Simulation summary

compound; space group; system; method; remark; result
BaCaMgP2; Cmc21; -; r²SCAN; -; cell volume per atom 26.5 Å3/atom
AlGeAs; R3m, #160; -; r²SCAN; -; magnetization M 0.00 μB per atom
RbTl2Sn2; I4/mmm, #139; (110) slab; r²SCAN+rVV10; -; WF 3.67 eV
ZrV2O6; Cm, #8; -; r²SCAN; the magnetic order is undecided; "max. atomic moment 0.84 Bohr magnetons; μ_0M 0.23 T; E(lowest non-FM order) − E(FM) 1 meV per magnetic atom"